## Al$_4$Sb$_3$P in #215
PET-OMAD-S (machine-learned potential) results
K$_0$: 57 GPa

## CuPt-ordered GaAlAs2 in R3m
PET-MAD-S 1.6 (machine-learned potential) results
K$_0$: 67 GPa

## Hf$_4$AuMgAl$_6$ in #12
MACE-MPA-0 (machine-learned potential) results
K$_0$: 134 GPa

## Pd$_2$Si (palladium silicide) in #225
PBE results
K$_0$: 159 GPa

## WMo$_2$N$_3$ in #8
PET-OMAD-S (machine-learned potential) results
K$_0$: 355 GPa

## ZnSnPAs in #24
MACE-MPA-0+D3(BJ) (machine-learned potential) results
K$_0$: 74 GPa

## wurtzite CdTe in P63mc
r2SCAN results
K$_0$: 41 GPa
experimental value: CdTe (F-43m): bulk modulus 42.1 GPa

## PbSiC$_2$ in #122, on the lattice of SnSiC2
PBE results
K$_0$: 190 GPa

## FeSi-type PtAl
PBEsol results
K$_0$: 204 GPa

## CdZnTe$_2$ in #115
r2SCAN results
K$_0$: 45 GPa

## PdNiAg$_2$Sn$_4$ in #164
SevenNet-l3i5 (machine-learned potential) results
K$_0$: 71 GPa

## Ge$_2$SSe in #123
PBEsol results
K$_0$: 65 GPa

## In$_2$GaAlSe$_6$ in #187
SevenNet-0 (machine-learned potential) results
K$_0$: 54 GPa

## ThC in Fm-3m, on the lattice of ThN
rVV10 results
K$_0$: 180 GPa
experimental value: unstrained ThC (Fm-3m): bulk modulus 109 GPa

## Ni4GeSi3 in R3
SevenNet-l3i5 (machine-learned potential) results
K$_0$: 163 GPa

## NiBi$_2$HfO$_6$ in #146
MACE-MPA-0 (machine-learned potential) results
K$_0$: 110 GPa